compound, space group, system, functional, H–W bond length at the defect [Å], total spin magnetic moment [μB]
2H-tungsten(IV) sulfide, #194, "H–Cl complex (H_{i}–Cl_{S}), 2H phase, experimental lattice parameters, 0 charge state, Cs symmetry", DFT (r2SCAN), 1.617, 0